Computed values

* tetragonal P42/nmc ZrO₂ with Ce substituting 6.25% of the cations, clamped to the polar phase's (111) plane at +2% biaxial strain, in its own lowest orientation, one quasi-random Zr30Ce2O64 cell: HSE06 on r2SCAN+rVV10 geometries (remark: not checked against measurements; the tetragonal cell is distorted, and is tetragonal only on average) highest filled level relative to the polar Pca21 film's (aligned at the anions) -0.06 eV, lowest empty level relative to the polar Pca21 film's (aligned at the anions) 0.06 eV
* Ti-doped antipolar orthorhombic Pbca HfO₂ with 6.25% of the cation sites occupied by Ti, clamped to the polar phase's (111) plane at -3% biaxial strain, in its own lowest orientation, one quasi-random Hf30Ti2O64 cell: HSE06 on r2SCAN+rVV10 geometries (remark: not checked against measurements) highest filled level relative to the polar Pca21 film's (aligned at the anions) -0.15 eV, lowest empty level relative to the polar Pca21 film's (aligned at the anions) -0.05 eV
* tetragonal (P42/nmc) Hf0.5Zr0.5O2 with Ti on 6.25% of the cation sites, clamped to the polar phase's (111) plane at +3% biaxial strain, in its own lowest orientation, one quasi-random Hf15Zr15Ti2O64 cell: HSE06 on r2SCAN+rVV10 geometries (remark: not checked against measurements; the tetragonal cell is distorted, and is tetragonal only on average) highest filled level relative to the polar Pca21 film's (aligned at the anions) -0.05 eV, lowest empty level relative to the polar Pca21 film's (aligned at the anions) 0.23 eV
* Sr-doped antipolar orthorhombic Pbca ZrO₂ with 3.12% Sr on the cation sites and 1.56% charge-compensating O vacancies on the O sites, clamped to the polar phase's (001) plane at -1% biaxial strain, in its own lowest orientation, one quasi-random Zr31SrO63 cell: HSE06 on r2SCAN+rVV10 geometries (remark: not checked against measurements) highest filled level relative to the polar Pca21 film's (aligned at the anions) -0.11 eV, lowest empty level relative to the polar Pca21 film's (aligned at the anions) 0.14 eV
* tetragonal P42/nmc ZrO₂ with Si substituting 6.25% of the cations, clamped to the polar phase's (001) plane at -3% biaxial strain, in its own lowest orientation, one quasi-random Zr30Si2O64 cell: HSE06 on r2SCAN+rVV10 geometries (remark: not checked against measurements; the tetragonal cell is distorted, and is tetragonal only on average) highest filled level relative to the polar Pca21 film's (aligned at the anions) -0.20 eV, lowest empty level relative to the polar Pca21 film's (aligned at the anions) 0.14 eV
* Ba-doped antipolar orthorhombic Pbca ZrO₂ with 3.12% Ba on the cation sites and 1.56% charge-compensating O vacancies on the O sites, clamped to the polar phase's (001) plane at +3% biaxial strain, in its own lowest orientation, one quasi-random Zr31BaO63 cell: HSE06 on r2SCAN+rVV10 geometries (remark: not checked against measurements) highest filled level relative to the polar Pca21 film's (aligned at the anions) -0.15 eV, lowest empty level relative to the polar Pca21 film's (aligned at the anions) 0.02 eV
* tetragonal P42/nmc HfO₂ with Si substituting 6.25% of the cations, clamped to the polar phase's (001) plane at -2% biaxial strain, in its own lowest orientation, one quasi-random Hf30Si2O64 cell: HSE06 on r2SCAN+rVV10 geometries (remark: not checked against measurements; the tetragonal cell is distorted, and is tetragonal only on average) highest filled level relative to the polar Pca21 film's (aligned at the anions) -0.14 eV, lowest empty level relative to the polar Pca21 film's (aligned at the anions) 0.03 eV
* antipolar orthorhombic (Pbca) HfO2, clamped to the polar phase's (001) plane at -1% biaxial strain, in its own lowest orientation: HSE06 on r2SCAN+rVV10 geometries (remark: not checked against measurements) highest filled level relative to the polar Pca21 film's (aligned at the anions) -0.13 eV, lowest empty level relative to the polar Pca21 film's (aligned at the anions) -0.21 eV
* Mg-doped antipolar orthorhombic Pbca HfO₂ with 3.12% Mg on the cation sites and 1.56% charge-compensating O vacancies on the O sites, clamped to the polar phase's (111) plane at +2% biaxial strain, in its own lowest orientation, one quasi-random Hf31MgO63 cell: HSE06 on r2SCAN+rVV10 geometries (remark: not checked against measurements) highest filled level relative to the polar Pca21 film's (aligned at the anions) -0.06 eV, lowest empty level relative to the polar Pca21 film's (aligned at the anions) 0.02 eV
* charge-compensated Al-doped tetragonal Hf₀.₅Zr₀.₅O₂ (P42/nmc) with Al on 6.25% of cation sites and vacancies on 1.56% of O sites, clamped to the polar phase's (111) plane at +1% biaxial strain, in its own lowest orientation, one quasi-random Hf15Zr15Al2O63 cell: HSE06 on r2SCAN+rVV10 geometries (remark: not checked against measurements; the tetragonal cell is distorted, and is tetragonal only on average) highest filled level relative to the polar Pca21 film's (aligned at the anions) -0.09 eV, lowest empty level relative to the polar Pca21 film's (aligned at the anions) 0.50 eV
* Al-doped antipolar orthorhombic Pbca ZrO₂ with 6.25% Al on the cation sites and 1.56% charge-compensating O vacancies on the O sites, clamped to the polar phase's (001) plane at -1% biaxial strain, in its own lowest orientation, one quasi-random Zr30Al2O63 cell: HSE06 on r2SCAN+rVV10 geometries (remark: not checked against measurements) highest filled level relative to the polar Pca21 film's (aligned at the anions) -0.07 eV, lowest empty level relative to the polar Pca21 film's (aligned at the anions) 0.07 eV
* monoclinic Hf₀.₅Zr₀.₅O₂, space group P21/c, doped with lanthanum (6.25% of cation sites) and containing 1.56% compensating oxygen vacancies, clamped to the polar phase's (001) plane at +2% biaxial strain, in its own lowest orientation, one quasi-random Hf15Zr15La2O63 cell: HSE06 on r2SCAN+rVV10 geometries (remark: not checked against measurements) highest filled level relative to the polar Pca21 film's (aligned at the anions) 0.07 eV, lowest empty level relative to the polar Pca21 film's (aligned at the anions) 0.13 eV
* polar orthorhombic (Pca21) ZrO2 with Y on 6.25% of the cation sites and Nb on 6.25% of the cation sites, clamped to the polar phase's (001) plane at -2% biaxial strain, in its own lowest orientation, one quasi-random Zr28Y2Nb2O64 cell: HSE06 on r2SCAN+rVV10 geometries (remark: not checked against measurements) highest filled level relative to the polar Pca21 film's (aligned at the anions) -0.04 eV, lowest empty level relative to the polar Pca21 film's (aligned at the anions) -0.06 eV
* charge-compensated Sr-doped tetragonal HfO₂ (P42/nmc) with Sr on 3.12% of cation sites and vacancies on 1.56% of O sites, clamped to the polar phase's (111) plane at -3% biaxial strain, in its own lowest orientation, one quasi-random Hf31SrO63 cell: HSE06 on r2SCAN+rVV10 geometries (remark: not checked against measurements; the tetragonal cell is distorted, and is tetragonal only on average) highest filled level relative to the polar Pca21 film's (aligned at the anions) 0.04 eV, lowest empty level relative to the polar Pca21 film's (aligned at the anions) 0.33 eV
* ZrO₂:Ge (Pca2₁, Ge on 6.25% of cation sites), clamped to the polar phase's (111) plane at +2% biaxial strain, in its own lowest orientation, one quasi-random Zr30Ge2O64 cell: HSE06 on r2SCAN+rVV10 geometries (remark: not checked against measurements; the polar phase is strongly distorted; the best-oriented polar phase is strongly distorted) highest filled level relative to the polar Pca21 film's (aligned at the anions) 0.00 eV, lowest empty level relative to the polar Pca21 film's (aligned at the anions) 0.00 eV
* Mg-doped antipolar orthorhombic Pbca Hf₀.₅Zr₀.₅O₂ with 3.12% Mg on the cation sites and 1.56% charge-compensating O vacancies on the O sites, clamped to the polar phase's (001) plane at -1% biaxial strain, in its own lowest orientation, one quasi-random Zr16Hf15MgO63 cell: HSE06 on r2SCAN+rVV10 geometries (remark: not checked against measurements) highest filled level relative to the polar Pca21 film's (aligned at the anions) -0.12 eV, lowest empty level relative to the polar Pca21 film's (aligned at the anions) 0.04 eV
* monoclinic ZrO₂, space group P21/c, doped with magnesium (3.12% of cation sites) and containing 1.56% compensating oxygen vacancies, clamped to the polar phase's (001) plane at -2% biaxial strain, in its own lowest orientation, one quasi-random Zr31MgO63 cell: HSE06 on r2SCAN+rVV10 geometries (remark: not checked against measurements) highest filled level relative to the polar Pca21 film's (aligned at the anions) -0.11 eV, lowest empty level relative to the polar Pca21 film's (aligned at the anions) -0.05 eV
* tetragonal (P42/nmc) HfO2 with Al on 6.25% of the cation sites and compensating vacancies on 1.56% of the O sites, clamped to the polar phase's (111) plane at +2% biaxial strain, in its own lowest orientation, one quasi-random Hf30Al2O63 cell: HSE06 on r2SCAN+rVV10 geometries (remark: not checked against measurements; the tetragonal cell is distorted, and is tetragonal only on average) highest filled level relative to the polar Pca21 film's (aligned at the anions) -0.10 eV, lowest empty level relative to the polar Pca21 film's (aligned at the anions) 0.43 eV
* charge-compensated Gd-doped tetragonal Hf₀.₅Zr₀.₅O₂ (P42/nmc) with Gd on 6.25% of cation sites and vacancies on 1.56% of O sites, clamped to the polar phase's (111) plane at -1% biaxial strain, in its own lowest orientation, one quasi-random Hf15Zr15Gd2O63 cell: HSE06 on r2SCAN+rVV10 geometries (remark: not checked against measurements; 4f levels left out) highest filled level relative to the polar Pca21 film's (aligned at the anions) -0.02 eV, lowest empty level relative to the polar Pca21 film's (aligned at the anions) 0.83 eV
* HfO₂ (polar orthorhombic Pca2₁) doped with Ba on 3.12% of the cation sublattice and charge-balanced by vacancies on 1.56% of O sites, clamped to the polar phase's (111) plane at -1% biaxial strain, in its own lowest orientation, one quasi-random Hf31BaO63 cell: HSE06 on r2SCAN+rVV10 geometries (remark: not checked against measurements) highest filled level relative to the polar Pca21 film's (aligned at the anions) 0.00 eV, lowest empty level relative to the polar Pca21 film's (aligned at the anions) 0.00 eV
* monoclinic HfO₂, space group P21/c, doped with calcium (3.12% of cation sites) and containing 1.56% compensating oxygen vacancies, clamped to the polar phase's (111) plane at +1% biaxial strain, in its own lowest orientation, one quasi-random Hf31CaO63 cell: HSE06 on r2SCAN+rVV10 geometries (remark: not checked against measurements) highest filled level relative to the polar Pca21 film's (aligned at the anions) -0.11 eV, lowest empty level relative to the polar Pca21 film's (aligned at the anions) -0.07 eV
* charge-compensated Sc-doped tetragonal Hf₀.₅Zr₀.₅O₂ (P42/nmc) with Sc on 6.25% of cation sites and vacancies on 1.56% of O sites, clamped to the polar phase's (111) plane at -1% biaxial strain, in its own lowest orientation, one quasi-random Hf15Zr15Sc2O63 cell: HSE06 on r2SCAN+rVV10 geometries (remark: not checked against measurements) highest filled level relative to the polar Pca21 film's (aligned at the anions) -0.08 eV, lowest empty level relative to the polar Pca21 film's (aligned at the anions) 0.56 eV
* Ge-doped antipolar orthorhombic Pbca Hf₀.₅Zr₀.₅O₂ with 6.25% of the cation sites occupied by Ge, clamped to the polar phase's (111) plane at +1% biaxial strain, in its own lowest orientation, one quasi-random Hf15Zr15Ge2O64 cell: HSE06 on r2SCAN+rVV10 geometries (remark: not checked against measurements) highest filled level relative to the polar Pca21 film's (aligned at the anions) 0.08 eV, lowest empty level relative to the polar Pca21 film's (aligned at the anions) -0.55 eV
* monoclinic Hf₀.₅Zr₀.₅O₂, space group P21/c, doped with gallium (6.25% of cation sites) and containing 1.56% compensating oxygen vacancies, clamped to the polar phase's (111) plane at +2% biaxial strain, in its own lowest orientation, one quasi-random Hf15Zr15Ga2O63 cell: HSE06 on r2SCAN+rVV10 geometries (remark: not checked against measurements) highest filled level relative to the polar Pca21 film's (aligned at the anions) -0.12 eV, lowest empty level relative to the polar Pca21 film's (aligned at the anions) 0.14 eV